Simulation summary

gaseous ZrCl4(SMe2) (name: tetrachloro(dimethyl sulfide)zirconium) was studied in PBE0-D3(BJ)//ωB97X-D3(BJ) (remark: not checked against measurements), where its vertical ionization energy equals 9.70 eV, its adiabatic ionization energy (the cation is in loosely held pieces) equals 8.81 eV, its vertical electron affinity equals 0.93 eV, its adiabatic electron affinity equals 1.31 eV and its anion vertical detachment energy equals 1.68 eV.